orthorhombic Hf0.5Zr0.5O2(100) on amorphous SiO2, O atom (bonded to 1 Si at 1.61 Å, 1 Zr at 2.17 Å and 1 Hf at 2.49 Å; 2.9 Å from the defect's centre; 0.2 Å into the amorphous SiO2 from the interface) at an O vacancy with added Cl (charge 0; spin moment 1 μB; 0.6 Å into the orthorhombic Hf0.5Zr0.5O2 from the interface) in a stack
functional: HSE06 ΔSCF
remark: atoms' shifts narrowly missed their lab check; one small model of the interface; the alloy is an ordered stand-in; the mean of any spin-split line
defect-induced shift in the O 1s binding energy of the same atom: -0.24 eV

clean In0.5Ga0.5As(110) surface, O atom (in OH; bonded to H, and to Ga of the surface; accepting an H bond from O) of reacted H2O2 (split into OH (on As) and OH (on Ga)), 0.69 nm⁻² coverage
functional: HSE06 ΔSCF on r²SCAN+rVV10 geometries
remark: not checked against measurements; the alloy is an ordered stand-in; other products may be lower
O 1s CLS vs. gaseous H2O2 (O site bonded to H and O): -5.34 eV

Si(110)–SiO2 interface, O atom (bonded to 2 Si at 1.60 to 1.68 Å with an angle of 124°; 3.2 Å from the defect's centre; 4.3 Å into the amorphous SiO2 from the interface) at a Si dangling bond (backed by two O and one Si) with added O (charge -1; 1.8 Å into the amorphous SiO2 from the interface) in a stack
functional: HSE06 ΔSCF
remark: atoms' shifts narrowly missed their lab check; one small model of the interface
O 1s BE shift (reference: mean peak position inside the amorphous SiO2, defect absent): -1.49 eV

amorphous HfO2 between W(110) electrodes with 6.2 more O per nm², O atom (bonded to 1 Al at 1.82 Å, 1 Hf at 2.05 Å and 1 W at 2.12 Å; bonded to the added Al; 1.3 Å outside the electrode's outer plane) at Al on W's site (in the electrode's outer plane) in a stack
functional: LAK ΔSCF on r²SCAN geometries
remark: atoms' shifts narrowly missed their lab check; one small model of the interface; the stack has a lower, rebuilt form
defect-induced shift in the O 1s binding energy of the same atom: -0.22 eV